[rev-vdW-DF2//r2SCAN+rVV10] (2×1)-reconstructed Si(100) carrying one H on every dimer atom, etch step (*Si)2(*SiH)SiH + HCl(g) → (*Si)2SiHCl + *SiH2 (HCl breaking the Si-Si dimer bond), 1.18 nm² cell (remark: not checked against measurements): binding energy of the reactant on the surface before reaction (negative if bound) = -0.12 eV, reaction energy relative to the separated reactants = -0.89 eV
[r2SCAN+rVV10] β-Si3N4(0001) bearing 6.0 NH2 groups and 6.0 NH groups per nm², reaction N-H* + Ir(acac)3 → N-Ir(acac)2* + Hacac (first ligand exchange), 1.50 nm² cell (remark: not checked against measurements; a structure isn't fully relaxed): pre-reaction adsorption energy, negative when bound = -0.94 eV, E_rxn (separated products vs. separated reactants) = 1.02 eV, ΔE_rxn from the separated reactants to the separated products, at the most favourable site found = 0.91 eV, E_rxn with the gaseous product still adsorbed, relative to the separated reactants = 0.10 eV
[RPBE//r2SCAN+rVV10] silanol-terminated SiO2(101) in the α-cristobalite structure, α_OH = 4.9 OH/nm² (single silanols only), reaction O-H* + RuCp2 → O-Ru(C5H5)* + CpH (first ligand exchange), 1.63 nm² cell (remark: not checked against measurements): pre-reaction adsorption energy, negative when bound = 0.20 eV, E_rxn (separated products vs. separated reactants) = 2.17 eV, ΔE_rxn from the separated reactants to the separated products, at the most favourable site found = 2.17 eV, E_rxn with the gaseous product still adsorbed, relative to the separated reactants = 1.58 eV, desorption energy of the gaseous product = 0.60 eV
[RPBE//r2SCAN+rVV10] clean germanium-terminated silicon (001) surface, 2×1, reaction SiH2Cl2(g) → SiHCl2* + H* (dissociative adsorption) at the two atoms of one dimer (bare Ge and bare Ge), 2.36 nm² cell (remark: not checked against measurements): pre-reaction adsorption energy, negative when bound = 0.16 eV, reaction energy from separated reactants to product = -0.78 eV
[rev-vdW-DF2//r2SCAN+rVV10] six-coordinate site of α-AlF3(01-12), ligand transfer F* + TiCl4 → Cl* + TiFCl3, which hands Cl to a top Al atom (originally bonded to 6 F), 1.92 nm² cell (remark: not checked against measurements): binding energy of the reactant on the surface before reaction (negative if bound) = -1.22 eV, reaction energy at infinite separation of both reactants and products = 0.14 eV, energy change from the separated reactants to the products as adsorbed, desorption not included = -0.72 eV, product desorption energy = 0.86 eV
[rev-vdW-DF2//r2SCAN+rVV10] Ge(111) surface covered with adsorbed chlorine, reaction SiCl2(g) + Cl* → SiCl3* (insertion in a surface bond) at a surface Ge atom, 1.25 nm² cell (remark: not checked against measurements): pre-reaction adsorption energy, negative when bound = -0.24 eV, reaction energy from separated reactants to product = -1.35 eV
[ωB97M-V//r2SCAN+rVV10] otherwise H-covered 4H-SiC(0001) with bilayer steps, reaction SiH4(g) → SiH3* + H* (dissociative adsorption; SiH3 goes to the C atom and H to the Si atom) at an atom of a step's edge and a top atom bonded to it (bare C and bare Si), 2.62 nm² cell (remark: not checked against measurements): pre-reaction adsorption energy, negative when bound = -0.49 eV, reaction energy from separated reactants to product = -2.80 eV
[r2SCAN+rVV10] bare monoclinic HfO2(-111), ligand transfer O* + CCl4 → O-CCl3* + Cl*, which hands Cl to a top Hf atom (originally bonded to 6 O), 1.31 nm² cell (remark: not checked against measurements): binding energy of the reactant on the surface before reaction (negative if bound) = -0.85 eV